LuMn2SiC (Cmcm) by DFT-r2SCAN → formation energy per atom -0.50 eV per atom
ScNiSi₂ (Cmcm) by DFT-PBE → ρ_calc 4.63 g/cc, E_coh 5.18 eV per atom, total density of states (TDOS) at EF 0.60 per eV per atom